Q: What does HSE06 hybrid DFT give for the (11-20) surface of Ti2VMoC4 (R3m) (6.0 Å film)?
A: The computed band-gap energy is 0.00 eV.

Task: estimate the PET-OMat-S (machine-learned potential) result for Pd4Fe3Pt5Co4Ni4 (I4mm).
Answer: average volume per atom 13.2 Å³/atom